RbPCl6 [C2/c] was studied in r2SCAN with spin–orbit coupling, where its bandgap (r2SCAN, SOC included) equals 2.35 eV. Within r2SCAN with spin–orbit coupling, C8H16N6NiO4 [P2_1/c] is found to have a bandgap (r2SCAN, SOC included) of 2.34 eV. Mg2NbN3 (magnesium niobium nitride) [Cmc2_1] was studied in r2SCAN with spin–orbit coupling, where its bandgap (r2SCAN, SOC included) equals 3.05 eV. Rb3MgCd2F9 (rubidium magnesium cadmium fluoride) [P-3m1] was studied in r2SCAN with spin–orbit coupling, where its bandgap (r2SCAN, SOC included) equals 5.07 eV. AgMg2GaTe4 (silver magnesium gallium telluride) [I-42m] was studied in r2SCAN with spin–orbit coupling, where its bandgap (r2SCAN, SOC included) equals 1.58 eV. Within r2SCAN with spin–orbit coupling, Rb2GeAs2 [Ibam] is found to have a bandgap (r2SCAN, SOC included) of 1.18 eV. LiTl3Zr2S6 (lithium thallium zirconium sulfide) [C2/m] was studied in r2SCAN with spin–orbit coupling, where its bandgap (r2SCAN, SOC included) equals 1.14 eV. Ca6PdO8 (calcium palladium oxide) [Fm-3m] was studied in r2SCAN with spin–orbit coupling, where its bandgap (r2SCAN, SOC included) equals 1.85 eV. Within r2SCAN with spin–orbit coupling, LiAgS4O14 [P-1] is found to have a bandgap (r2SCAN, SOC included) of 1.40 eV. LiLa2AgO2S2 [P-4m2] was studied in r2SCAN with spin–orbit coupling, where its bandgap (r2SCAN, SOC included) equals 2.73 eV. Within r2SCAN with spin–orbit coupling, K3In3SnBr8 (potassium indium tin bromide) [R-3m] is found to have a bandgap (r2SCAN, SOC included) of 2.80 eV. Within r2SCAN with spin–orbit coupling, Sr2CuO2I [R-3m] is found to have a bandgap (r2SCAN, SOC included) of 2.76 eV. Within r2SCAN with spin–orbit coupling, RaSr4Se5 (radium strontium selenide) [C2/m] is found to have a bandgap (r2SCAN, SOC included) of 2.45 eV. RhTeI [C2/m] was studied in r2SCAN with spin–orbit coupling, where its bandgap (r2SCAN, SOC included) equals 0.50 eV. AuSnPSe3 [P-1] was studied in r2SCAN with spin–orbit coupling, where its bandgap (r2SCAN, SOC included) equals 0.72 eV. Within r2SCAN with spin–orbit coupling, K2Ac2Ti3O10 (potassium actinium titanium oxide) [I4/mmm] is found to have a bandgap (r2SCAN, SOC included) of 2.41 eV. Within r2SCAN with spin–orbit coupling, orthorhombic LiBH4 is found to have a bandgap (r2SCAN, SOC included) of 7.61 eV. KScIn2Cl6 (potassium scandium indium chloride) [R-3] was studied in r2SCAN with spin–orbit coupling, where its bandgap (r2SCAN, SOC included) equals 3.24 eV. Within r2SCAN with spin–orbit coupling, RbTlSe2 (rubidium thallium selenide) [I4/mcm] is found to have a bandgap (r2SCAN, SOC included) of 1.26 eV. Ba7SrTi8O24 [I4mm] was studied in r2SCAN with spin–orbit coupling, where its bandgap (r2SCAN, SOC included) equals 2.24 eV. Ra2CaPoO6 [Fm-3m] was studied in r2SCAN with spin–orbit coupling, where its bandgap (r2SCAN, SOC included) equals 2.13 eV. Within r2SCAN with spin–orbit coupling, SrS3O10 [P2_1/c] is found to have a bandgap (r2SCAN, SOC included) of 5.94 eV. Within r2SCAN with spin–orbit coupling, Hg2GeS [R3m] is found to have a bandgap (r2SCAN, SOC included) of 0.49 eV. Within r2SCAN with spin–orbit coupling, C4H6AgN3O5 [Pnma] is found to have a bandgap (r2SCAN, SOC included) of 2.68 eV.